First-principles data

The (100) surface of FeSeO4 (Pmn21) (11.9 Å film) was studied in r2SCAN+rVV10 (remark: not the ground state), where its ionization energy equals 5.7 eV.

the Pb2SeO4F2 (110) surface (C2/c) (t_film = 8.7 Å) was studied in r2SCAN+rVV10, where its ionization energy equals 6.2 eV.

Cr substituting for Fe (Cr_{Fe}) in cubic perovskite strontium ferrate(IV) (1 out of 7) was studied in PBEsol (remark: doubtful), where its substitution energy equals -2.1 eV.

Within LDA, a (110) film of HfPt2Au (about 12 Å thick, with Ag for the outermost Au) is found to have a density of states within about 0.2 eV of the Fermi level of 0.364 states/eV per atom.